C at the Σ17 (410)[001] symmetric tilt grain boundary in fcc Cu, 1.26 solute atoms per nm² | r²SCAN (remark: this method missed its lab check) | segregation energy from its most stable site in bulk Cu (negative if bound) (most stable site) -1.00 eV